Computed values

NaCrTiO4 (space group Pnma) was studied in r2SCAN+U, where its cell volume per atom equals 10.2 A^3/atom.